Calculated properties

compound & system & method & remark & energy of the transition state relative to the gas-phase reactant [eV] \\
\hline
CH$_{3}$CH(CH$_{3}$)OH* → CH$_{3}$CH(CH$_{2}$)OH* + H* on Ru(0001) at a MeCp precoverage of 1.9 nm⁻² & in-plane cell area 1.59 nm² & RPBE//rev-vdW-DF2 & any barrier to entering the layer is left out & 1.39 \\